Computed values

r2SCAN+rVV10 gives the etch step (*O)3Si(CH3) + HF(g) + H2O(g) → (*O)3SiF + CH4(g) + H2O(g) (HF replacing CH3, with H2O as the proton's relay) on Si-CH$_{3}$-terminated α-cristobalite SiO$_{2}$(101) at 4.9 groups nm⁻² (A$_{cell}$ = 1.63 nm²) (remark: not checked against measurements) a total binding energy of the two coadsorbed reactants relative to the free molecules and surface (negative if bound) of -0.92 eV, a ΣE(isolated products) − ΣE(isolated reactants) of -1.66 eV, an adsorbed product complex energy with respect to the isolated reactants of -2.12 eV and a ΔE for desorbing both volatile reaction products of 0.46 eV.